Nb₁₀CoRh (space group #12) / GGA-PBEsol (remark: doubtful: the cell and its end members may not have kept one structure) / formation energy referenced to the Cmmm phases of Nb₅Rh and Nb₅Co 3.094 meV/atom